DFT results

Within CHGNet 0.3.0 (machine-learned potential), Ti<sub>3</sub>GeS<sub>4</sub>O (P-6m2, no. 187) is found to have a G<sub>VRH</sub> of 22.30 GPa, a modulus of elasticity (Hill average) of 61.00 GPa, an elastic tensor component C<sub>11</sub> of 107.7 GPa, an elastic tensor component C<sub>12</sub> of 90.44 GPa, an elastic tensor component C<sub>13</sub> of 22.80 GPa and an elastic tensor component C<sub>33</sub> of 204.7 GPa.